MoSSe (P-6m2, no. 187), As_Se center (site 1 of 2), 1 in 12
functional: PBE0
calculated E_gap (HOMO-LUMO): 0.000 eV

zinc-blende SiSn, neutral V_Sn center, 32-atom cell
functional: r²SCAN
remark: doubtful: the moment doesn't fit the electron count, so bands are partly filled on this k-mesh
calculated E_gap (HOMO-LUMO): 0.000 eV

Zn3Hg2S5 (P1, no. 1), neutral Hg_S center (site 2 of 5), 30-atom cell
functional: HSE03
remark: doubtful: the step to a band edge, which was taken from another method's bands, may not hold here
calculated E_gap (HOMO-LUMO): 0.000 eV

cubic WO3, neutral H_i center, 32-atom cell
functional: r²SCAN
calculated E_gap (HOMO-LUMO): 0.322 eV

Al2NP (R3m, no. 160), Se_P center, under -1.5% of biaxial strain in the (0001) plane (on the ordered crystal's own axes), 1 in 7
functional: r²SCAN
calculated E_gap (HOMO-LUMO): 0.000 eV

ZnMgO2 (R3m, no. 160), Mn_Zn center, 1 in 7
functional: r²SCAN
calculated E_gap (HOMO-LUMO): 0.961 eV

SiGe7 (Cmm2, no. 35), neutral Si_i center, under -1% of biaxial strain in the (110) plane, 32-atom cell
functional: GGA-PBE
calculated E_gap (HOMO-LUMO): 0.000 eV

MoWSSe3 (P3m1, no. 156), neutral Se_W center, 24-atom cell
functional: GFN1-xTB (tight binding)
calculated E_gap (HOMO-LUMO): 0.303 eV

stannite Cu2CdGeSe4 (I-42m), Co substituting for Cu, 1 in 8
functional: GGA-PBEsol
calculated E_gap (HOMO-LUMO): 0.000 eV

Bi2MnTe4, neutral V_Te center (next to 3 Mn) in a sheet, 28-atom cell
functional: GGA-PBEsol
remark: doubtful: the moment doesn't fit the electron count, so bands are partly filled on this k-mesh
calculated E_gap (HOMO-LUMO): 0.000 eV

MoWSe2Te2 (P3m1, no. 156), Sb_Te center (site 3 of 4), 1 in 12
functional: rev-vdW-DF2
calculated E_gap (HOMO-LUMO): 0.000 eV

In2PAs (Pmm2, no. 25)
functional: GGA-PBEsol
calculated E_gap (HOMO-LUMO): 0.000 eV

Al2AsSb (R3m), neutral Al vacancy (next to 1 As and 3 Sb), 28-atom cell
functional: DFT-LDA
calculated E_gap (HOMO-LUMO): 0.000 eV

Al2GaScN4 (Pm, no. 6), C_N center (next to 3 Al and 1 Sc), under +3% of biaxial strain in the (010) plane ({11-20} on the underlying hexagonal axes), 1 in 16
functional: PBE0
calculated E_gap (HOMO-LUMO): 2.674 eV
total spin magnetic moment of the cell: 1 μ_B
largest local spin magnetic moment μ_spin: 0.436 μ_B

AlGaIn2P4 (R3m, no. 160), neutral P_Ga center, 32-atom cell
functional: r²SCAN
calculated E_gap (HOMO-LUMO): 0.000 eV

Y4Sb2S3 (P-6m2, no. 187), Ge_Sb center (site 1 of 2), 25% Ge
functional: rSCAN
calculated E_gap (HOMO-LUMO): 0.000 eV

AlIn2As3 (I-4m2, no. 119)
functional: GGA-PBE
calculated E_gap (HOMO-LUMO): 0.104 eV

rock-salt AgCl (Fm-3m), Hg substituting for Ag, 25% Hg
functional: GFN1-xTB (tight binding)
calculated E_gap (HOMO-LUMO): 0.000 eV

TiZrPb2O6 (I4mm, no. 107), substitutional vanadium impurity at the Zr site, 1 in 4
functional: r²SCAN
calculated E_gap (HOMO-LUMO): 1.236 eV

η-Ru2Zr4N, W_Zr center (6-fold site), 1 in 16
functional: DFT-LDA
calculated E_gap (HOMO-LUMO): 0.000 eV

GaInSb2 (P3m1, no. 156)
functional: RPBE
calculated E_gap (HOMO-LUMO): 0.000 eV

Sn2S3Se (P3m1, no. 156), As_S center (site 3 of 3), 1 in 12
functional: PBE+D3
calculated E_gap (HOMO-LUMO): 0.000 eV

Ga2In2SSe3 (P3m1, no. 156), As_Se center (site 2 of 3), 8.33% As
functional: vdW-DF-cx
calculated E_gap (HOMO-LUMO): 0.000 eV

HfSSe (P-3m1, no. 164), Zr_Hf center (next to 6 Se), 1 in 8
functional: PBE+D3(BJ)
calculated E_gap (HOMO-LUMO): 0.122 eV

β-HgS, I_S center, 1 in 16
functional: GGA-PBE
calculated E_gap (HOMO-LUMO): 0.000 eV

Hg4Te3Se (P-43m, no. 215), In_Hg center, 1 in 16
functional: GGA-PBE
calculated E_gap (HOMO-LUMO): 0.000 eV

MoW3Se4Te4 (Pm, no. 6), neutral V_Te center (site 2 of 4), 24-atom cell
functional: r2SCAN+rVV10
calculated E_gap (HOMO-LUMO): 0.000 eV

Ge9Si (R3m, no. 160), neutral V_Ge center (site 5 of 9), 30-atom cell
functional: DFT-LDA
calculated E_gap (HOMO-LUMO): 0.000 eV

Al2Ga2SbPAs2 (Fmm2, no. 42), neutral V_Ga center, 32-atom cell
functional: GGA-PBEsol
calculated E_gap (HOMO-LUMO): 0.000 eV

ZnTe (P63mc), neutral Zn vacancy (site 2 of 2), 32-atom cell
functional: PBE0
calculated E_gap (HOMO-LUMO): 0.000 eV

NbBiK2O6 (Fm-3m, no. 225)
functional: RPBE
calculated E_gap (HOMO-LUMO): 0.345 eV

Mo2SeTe3 (P3m1, no. 156), Bi_Mo center (next to 6 Te), under -2.25% of biaxial strain in the (0001) plane, 1 in 8
functional: HSE
remark: doubtful: the moment doesn't fit the electron count, so bands are partly filled on this k-mesh
calculated E_gap (HOMO-LUMO): 0.000 eV
total spin magnetic moment of the cell: 2 μ_B
largest local spin magnetic moment μ_spin: 0.457 μ_B